At the r²SCAN level, In1 La1 S4 Si1 in Pna2$_1$, #33 shows a magnetic moment of 0.00 μB/atom.
At the r²SCAN level, K5Sb2I in I4/mcm shows a magnetic moment of 0.00 μB/atom.